DFT results

## 4H-SiC (P63mc), S on C's site next to interstitial N, 4H polytype, charge 0, spin 1/2, on the hexagonal site of C, about C1 symmetry, nucleus: S with 1 N at 1.59 Å and 3 Si at 2.07 to 2.37 Å, part of the defect, 2.14 Å from the atom with the most spin
DFT-HSE06 results
remark: this charge is never the stable one
CQ(³³S): -32.9 MHz
quadrupolar asymmetry parameter ηQ: 0.67
local spin population from Voronoi analysis: 0.022 electrons
spin-up minus spin-down s occupation in the atom's PAW sphere: 0.006 electrons
p-orbital spin population in the atom's PAW sphere: 0.010 electrons
d-projected spin magnetization within the atom's PAW sphere: 0.002 electrons

## m-HfO2, (F_i + S_O) complex, charge 0, spin 1/2, on the O site with 3 Hf at a mean 2.08 Å, about C1 symmetry, nucleus: S with 3 O at 2.24 to 2.53 Å, 4 Hf at 2.45 to 2.64 Å and 1 F at 2.54 Å, part of the defect and with the most spin
DFT-HSE06 results
remark: this charge is never the stable one
CQ(³³S): -29.8 MHz
quadrupolar asymmetry parameter ηQ: 0.10
local spin population from Voronoi analysis: 0.519 electrons
spin-up minus spin-down s occupation in the atom's PAW sphere: 0.013 electrons
p-orbital spin population in the atom's PAW sphere: 0.359 electrons
d-projected spin magnetization within the atom's PAW sphere: 0.005 electrons

## alpha-quartz SiO2 (P3221), C on Si's site next to S on O's site, charge +1, spin 1/2, about C1 symmetry, nucleus: S with 1 Si at 2.09 Å, part of the defect and with the most spin
DD-PBE0 on HSE06 geometries results
CQ(³³S): -44.1 MHz
local spin population from Voronoi analysis: 0.894 electrons

## β-Ga2O3 (C2/m, monoclinic), (Zn_Ga + S_O) complex, charge 0, spin 1/2, on the Ga site with 4 O at a mean 1.84 Å and the O site with 3 Ga at a mean 1.91 Å, about Cs symmetry, nucleus: S with 1 Zn at 2.31 Å and 2 Ga at 2.31 to 2.32 Å, part of the defect and with the most spin
r²SCAN on HSE06 geometries results
remark: this charge is never the stable one
CQ(³³S): -33.2 MHz
local spin population from Voronoi analysis: 0.667 electrons

## diamond cubic Si (Fd-3m), Pt on Si's site next to S on Si's site, charge +1, spin 1/2, about C1 symmetry, nucleus: S with 3 Si at 2.33 Å and 1 Pt at 2.45 Å, part of the defect, 2.45 Å from the atom with the most spin
r²SCAN on HSE06 geometries results
CQ(³³S): 15.5 MHz
local spin population from Voronoi analysis: 0.020 electrons